DFT results

rock-salt ZnO co-doped with 8.33 at.% Na and 8.33 at.% Al (cation basis), stress-free, one quasi-random Zn40Na4Al4O48 cell by r2SCAN+rVV10 => effective coordination of Zn atoms 5.8, mean bond distance of Zn to its bonded neighbours 2.121 angstrom, effective coordination of Al atoms 6.0, mean bond distance of Al to its bonded neighbours 1.951 angstrom, effective coordination of Na atoms 6.0, mean bond distance of Na to its bonded neighbours 2.254 angstrom
vacancy-compensated In-doped ZnO in the layered hexagonal phase, kept flat, with 12.5% In and 6.25% vacancies per cation site, stress-free, one quasi-random Zn39In6O48 cell by r2SCAN+rVV10 => effective coordination of Zn atoms 4.2, mean bond distance of Zn to its bonded neighbours 2.013 angstrom, effective coordination of In atoms 4.6, mean bond distance of In to its bonded neighbours 2.091 angstrom, effective coordination of O atoms 4.0, mean bond distance of O to its bonded neighbours 2.024 angstrom
sphalerite-type ZnO with Na and Al occupying 4.17% and 4.17% of the cation sublattice, respectively, stress-free, one quasi-random Zn44Na2Al2O48 cell by r2SCAN+rVV10 => effective coordination of Zn atoms 4.0, mean bond distance of Zn to its bonded neighbours 1.965 angstrom, effective coordination of Al atoms 4.0, mean bond distance of Al to its bonded neighbours 1.784 angstrom, effective coordination of Na atoms 4.0, mean bond distance of Na to its bonded neighbours 2.175 angstrom
zinc blende ZnO doped with Y on 8.33% of cation sites, charge-compensated by cation vacancies on 4.17% of cation sites, stress-free, one quasi-random Zn42Y4O48 cell by r2SCAN+rVV10 => effective coordination of Zn atoms 4.0, mean bond distance of Zn to its bonded neighbours 1.967 angstrom, effective coordination of Y atoms 4.6, mean bond distance of Y to its bonded neighbours 2.233 angstrom, effective coordination of O atoms 3.7, mean bond distance of O to its bonded neighbours 1.978 angstrom
zinc- and tungsten-codoped Hf$_{0.5}$Zr$_{0.5}$O$_2$, space group Pbcn (No. 60), cation-site fractions 6.25% Zn and 6.25% W, stress-free, one quasi-random Hf14Zr14Zn2W2O64 cell by r2SCAN+rVV10 => effective coordination of Zn atoms 5.6, mean bond distance of Zn to its bonded neighbours 2.104 angstrom, effective coordination of Hf atoms 5.7, mean bond distance of Hf to its bonded neighbours 2.073 angstrom, effective coordination of Zr atoms 5.7, mean bond distance of Zr to its bonded neighbours 2.091 angstrom
wurtzite ZnO with Na on 25% of the cation sites and In on 25% of the cation sites, stress-free, one quasi-random Zn24Na12In12O48 cell by r2SCAN+rVV10 => effective coordination of Zn atoms 3.9, mean bond distance of Zn to its bonded neighbours 1.976 angstrom, effective coordination of Na atoms 4.1, mean bond distance of Na to its bonded neighbours 2.239 angstrom, effective coordination of In atoms 4.3, mean bond distance of In to its bonded neighbours 2.104 angstrom
layered hexagonal ZnS alloyed with Mg (4.17% of the cation sublattice), flat layers imposed, stress-free, one quasi-random Zn46Mg2S48 cell by r2SCAN+rVV10 => effective coordination of Zn atoms 3.3, mean bond distance of Zn to its bonded neighbours 2.301 angstrom, effective coordination of Mg atoms 4.5, mean bond distance of Mg to its bonded neighbours 2.487 angstrom, effective coordination of S atoms 3.4, mean bond distance of S to its bonded neighbours 2.309 angstrom